When a free-standing 2D crystal of Bi2CaO4 (#166) (2 layers) is calculated with rev-vdW-DF2, the conduction band minimum below the vacuum level is 2.21 eV. We ran GGA-PBEsol on the (101) surface of Fe2Co4CGe2 (I4/mmm) (8.3 Å film) and found that its surface energy is 2.13 J m-2. We ran r2SCAN+SOC on Pt2Rh4Sc2B (#139) and found that its electronic density of states near the Fermi level (within about 0.2 eV) is 0.700 states/eV per atom. When Ga8PdMg2 (#123) is calculated with r2SCAN meta-GGA, the cell parameter a is 4.183 angstrom and the length of lattice vector c is 11.11 angstrom. When AlScGa2O6 (#146) is calculated with HSE06 hybrid DFT, the electron effective mass m* is 0.38 m₀. We ran BLYP on a (110)-cut slab of AlPd (about 10 Å thick, with In for the outermost Al) and found that its work function φ is 3.89 eV. When a neutral Fe-on-Co antisite in TiFeCoGa (F-43m) (32-atom cell, from the pure elements) is calculated with PET-OMat-S (machine-learned potential), the defect formation enthalpy ΔHf is 0.34 eV. When AgAl3P2Te2 (P-4m2) is calculated with HISS, the electron effective mass m* is 0.40 m₀.